Calculated properties

## Y$_{3}$Ni$_{2}$Si$_{3}$ (space group No. 63)
two-component LDA results
positron lifetime in the perfect crystal: 161 ps

## GdY2Hg3 (space group P4/mmm)
two-component LDA results
positron lifetime in the perfect crystal: 175 ps